DFT results

LaRh3B2 [P6/mmm], neutral La vacancy, La-rich by DFT (r2SCAN) => formation energy 2.86 eV
(100)-oriented cubic Hg2 N1 Ti4 surface [Fd3̄m] by DFT (PBEsol) => surface energy 1.45 J/m²
gray As [R-3m], (0001) surface by optB86b-vdW => work function 4.58 eV [experiment: As (R-3m): work function = 3.75 eV (flagged relatively uncertain, photoemission)]
monoclinic Ga2 O6 Sr3 [P2₁/c] by HSEsol => net magnetic moment 0.00 μB per atom
hexagonal NaTl (sodium thallide) [P6₃/mmc] by optB86b-vdW => calculated band gap 0.00 eV
cubic ordered Ba₀.₇₅Sr₀.₂₅O [Pm3̄m] by r2SCAN0 => formation energy -2.77 eV per atom
monoclinic Ag1 Cu1 Se4 [P2₁/m] by rev-vdW-DF2 => formation energy -0.06 eV per atom
tetragonal Mg7 Mn1 Mo16 O32 [I4̄2m] by r2SCAN+U => density 5.55 g/cm³, energy above competing phases 0 meV/atom
double perovskite NaLa₂TaO₆ by r2SCAN+rVV10 => formation energy -3.42 eV per atom
(101)-oriented orthorhombic Fe1 Si1 Zr1 surface [Pnma] by r2SCAN+rVV10 => work function 3.61 eV
(112)-oriented tetragonal Cu1 Fe1 Pt2 surface [I4/mmm] by DFT (r2SCAN) => surface energy 1.86 J/m²
Mg3TeO6 [R-3] by hybrid DFT (HSE06) => calculated band gap 5.16 eV
monoclinic Bi2 Mg1 O4 [C2/m] by DFT (r2SCAN) => bulk modulus 59 GPa
Cu2NiTeO6 [I212121] by r2SCAN+U (on a learned potential's structures, which DFT didn't relax again where its forces were small, with any size correction from that potential's own relaxations) (remark: here with no correction for the supercell's size) => migration barrier for O by vacancies along the easiest path 1.60 eV
La3BiSe6 [Cmc21] by r2SCAN+rVV10 => density 5.98 g/cm³, energy above competing phases 58 meV/atom, cohesive energy 4.96 eV/atom
triclinic As7 Cu20 Nb1 O40 [P1] by r2SCAN+U => volume 11.7 Å³ per atom
tetragonal Hg3 I4 Te1 [I4̄m2] by hybrid DFT (HSE06) => calculated least direct gap 1.41 eV, calculated band gap with spin-orbit coupling 1.11 eV
orthorhombic distrontium silicide by DD-r2SCANH with spin-orbit coupling => excess of the least direct gap over the band gap by DD-r2SCANH 0.00 eV
tetragonal Ge1 In4 Te4 [I4̄] by r2SCAN+rVV10 => shear modulus 17 GPa, Young's modulus 44 GPa
(101̄1)-oriented hexagonal As1 K1 Sn1 surface [P6₃mc] by r2SCAN+rVV10 (remark: may be polar) => surface energy 0.63 J/m²
Bi2Se [P-3m1] by r2SCAN+rVV10 => formation energy -0.18 eV per atom
cubic Ca1 Pd7 [Fm3̄m] by DFT (r2SCAN) => formation energy -0.28 eV per atom
tetragonal ordered Mg₀.₂₅Hg₀.₂₅Zn₀.₅Se [I4̄] by r2SCAN+rVV10 => mean surface energy of the equilibrium shape 0.50 J/m², share of the equilibrium shape on its main form of face 66 %, flatness of the equilibrium shape 1.011, elongation of the equilibrium shape 1, sphericity of the equilibrium shape 0.90, formation energy of a 5 nm particle -0.720 eV per atom
BaCu3O4 [Cmmm], (110) surface, sites: 1 by the study of adsorption in the RPA (on RPBE's orbitals and r2SCAN's structures) => adsorption energy of OH in the RPA -0.35 eV
Ba2Nd2Cu2Ti2O11 [P4/mmm], (001) surface by DFT (r2SCAN) (remark: may be polar) => surface energy 1.27 J/m²
inverse Heusler Fe2CoSi [F-43m] by DFT (r2SCAN) => shear modulus 112 GPa, Young's modulus 287 GPa
tetragonal Ag5 Ca1 In1 [I4̄m2] by DFT (r2SCAN) => volume 20.2 Å³ per atom
tetragonal Ba16 Hf3 O48 Sn1 Ti12 [I4mm] by hybrid DFT (HSE06) => calculated band gap with spin-orbit coupling 3.68 eV, density 6.61 g/cm³, energy above competing phases 9 meV/atom
(0001)-oriented trigonal Ir2 Pt1 surface [P3̄m1] by DFT (r2SCAN) => surface energy 1.95 J/m²
(100)-oriented orthorhombic Co1 Ni2 Ti1 surface [Amm2] by DFT (r2SCAN) => adsorption energy of C by r2SCAN 1.342 eV, adsorption energy of CH3 by r2SCAN -0.13 eV, adsorption energy of C less that of CH3 by r2SCAN 1.47 eV
(212)-oriented tetragonal Ga2 Zn1 Zr1 surface [P4/mmm] by DFT (r2SCAN) => work function 4.14 eV
ZrCuSiAs-type LaZnAsO [P4/nmm] by DFT (r2SCAN) => density 6.43 g/cm³, energy above competing phases -130 meV/atom, cohesive energy 4.86 eV/atom